Calculated properties

We ran r2SCAN + SOC on electrons in K2PtTe2 in Immm (remark: The undoped crystal's own electrons and holes change the coefficient by 10 μV/K or more up to 10¹⁸ per cm³ at 900 K, and the second set's often at heavier doping and lower temperature too. Those values hang on the gap, and on giving electrons and holes the same relaxation time. r2SCAN usually makes a gap too narrow. HSE06 gives these bands a gap of 1.39 eV) and found that its Seebeck coefficient at 600 K (doping 1e+18 per cm³) is -646 μV/K, its Seebeck coefficient at 600 K (doping 1e+19 per cm³) is -448 μV/K, its Seebeck coefficient at 600 K (doping 1e+20 per cm³) is -250 μV/K and its Seebeck coefficient at 600 K (doping 1e+21 per cm³) is -70 μV/K. We ran r2SCAN on ordered In1.5Ga0.5O3 in Cmc2_1 and found that its strongest Raman line is 178 cm-1, its strongest Raman line percent of area is 24, its strongest Raman line efficiency is 110 ×10⁻⁹ per cm per sr, its total Raman efficiency is 440 ×10⁻⁹ per cm per sr and its mean electronic permittivity is 4.44.